Computed values

junction of (110)-oriented bcc molybdenum with (001)-oriented B20-phase RhSi, layers listed bottom to top, 6:2 commensurate supercell, up to 2.5% strain, close-packed directions misaligned by 13° between successive crystals; RPBE (remark: the same calculation in r2SCAN missed its lab check; an idealized interface); work of adhesion between lower Mo and upper RhSi 2.95 J/m^2
fcc Al(111) / one sheet of graphene / fcc Al(111) junction, listed from the bottom up, matched at 3:4:3 surface cells, strained by up to 0.2%, each crystal's close-packed rows turned from the last one's by 30° then 30°, the two leads twinned, taking the sheet's zigzag rows; r2SCAN+rVV10 (remark: the same calculation in r2SCAN missed its lab check; an idealized interface); work of adhesion (between the graphene and the upper Al) 0.35 J/m²
the coincidence interface of Si-terminated NiSi2(111) with Ti-terminated TiN(111), matched at 7:12 surface cells, rotated by 10.9°, TiN strained by -2.8% and -2.8%; PBEsol (remark: the same calculation in r2SCAN missed its lab check; an idealized interface); adhesion work 3.65 J/m^2
W-terminated WC-type WC(0001) / fcc Cu(111) junction, layers listed bottom to top, 3:4 commensurate supercell, up to 0.1% strain, close-packed directions misaligned by 30° between successive crystals; RPBE (remark: the same calculation in r2SCAN missed its lab check; an idealized interface); W$_{ad}$ (Cu on WC) 2.77 J/m^2